Simulation summary

According to GGA-PBEsol, the band of the symmetric As-H stretch of AsH2 bonded to Si (one mode per cell) at the reacting site after the step AsH3(g) → AsH2* + H* (at the two atoms of one dimer (bare Si and bare Si)) on clean Si0.75Ge0.25(001)-2×1 (2.4 nm² cell) (remark: the product may have lower forms) has a harmonic frequency of 2053 cm^-1.
According to GGA-PBEsol, the band of the bend of OH bonded to Hf and Si (one mode per cell) at the reacting site after the step O-HfCl3* + tBuOH → O-HfCl2(OtBu)* + HCl (earlier: HfCl4 binds at O-H and loses Cl as HCl) on SiO2(101) (α-cristobalite, 4.9 single silanols/nm²) (cell area 1.6 nm²) (remark: such values missed their lab check in r2SCAN+rVV10; the product may have lower forms) has a harmonic frequency of 1044 cm^-1.
According to rev-vdW-DF2, the band of the Hf-O stretch of O bonded to Hf and Si (mixed with the antisymmetric Hf-O stretch of O bonded to three Hf and Si; one mode per cell) at the reacting site after the step O-H* + Si2Cl6 → O-Si(SiCl3)Cl2* + HCl (SiCl3 = trichlorosilyl) on hydroxylated monoclinic HfO2(-111), with 2.3 terminal OH and 2.3 bridging OH per nm² (1.3 nm² cell) (remark: such values missed their lab check in r2SCAN+rVV10; the product may have lower forms) has a harmonic frequency of 596 cm^-1.
According to HSE06 at r2SCAN's lattice, Na on Sn's site next to interstitial H in alpha-SnO [P4/nmm] (charge 0, C1 symmetry, local vibrational mode: the 2nd highest of 3, a bend or wag of H across its bond to O) has a harmonic vibrational frequency of 928 cm^-1.
According to GGA-PBEsol, the band of the antisymmetric Mo-O stretch of O bonded to Mo (one mode per cell) at the reacting site after the step O-H* + MoO2Cl2 → O-MoO2Cl* + HCl on amorphous InGaZnO4 surface model (OH coverage = 6.9 nm⁻²) (cell area 1.2 nm²) (remark: such values missed their lab check in r2SCAN+rVV10; one small patch, and a learned potential made the glass; the product may have lower forms) has a harmonic frequency of 916 cm^-1.
According to HSE06 at r2SCAN's lattice, substitutional silicon on the indium site neighboring a missing indium atom in bixbyite In2O3 [Ia-3, #206] (charge -2, C1 symmetry, local vibrational mode: the 3rd highest of 4) (remark: its lab check passed, but had no case like this) has a harmonic vibrational frequency of 830 cm^-1.
According to PBEsol at r2SCAN's lattice, substitutional boron on the gallium site neighboring fluorine at an interstitial site in Ga1 N1 (charge 0, C1 but nearly Cs symmetry, local vibrational mode: the 2nd highest of 7) has a harmonic vibrational frequency of 794 cm^-1.
At the GGA-PBEsol level, the band of the C-H stretch of CH bonded to two C and Pt (the higher in wavenumber of 2 such; 3 modes per cell) at the reacting site after the step Pt(MeCp)Me3 → Pt(MeCp)Me2* + Me* on ruthenium(0001) carrying a quarter monolayer of oxygen in hcp hollows, (2×2) (cell area 1.0 nm²) (remark: such values missed their lab check in r2SCAN+rVV10; the product may have lower forms) shows a mean harmonic wavenumber weighted by IR intensity of 3147 cm^-1.